First-principles data

When an O atom (bonded to 3 In and 1 Ga; 3.84 Å from the defect) at an O vacancy (charge 0; the missing O was bonded to 3 In; nearest metals In at 1.7 Å, In at 2.1 Å, In at 2.4 Å, Ga at 2.9 Å and Ga at 3.5 Å) in a-InGaZnO4 cooled at a rate of 3 × 10¹² K/s is calculated with r2SCAN (remark: not checked against measurements; a learned potential made the glass; with the core hole its sign may differ), the O 1s XPS binding energy shift (initial-state approximation) referenced to the mean of all O sites in the defect-free film is 0.34 eV and the ΔE_B(O 1s, initial state) with respect to the same site in the defect-free cell is -0.18 eV.